Calculations on a Si dangling bond (backed by three Si, a centre of the Pb family) with P in place of the Si near the interface of SiO2 on Si(001) (model 3) (0.9 Å into the Si from interface 1) with HISS (remark: one site in one model; not checked against measurements) yield a passivation reaction energy (negative if exothermic) exchanging atoms with black P and Si (Fermi level at mid-gap of Si) of -1.69 eV.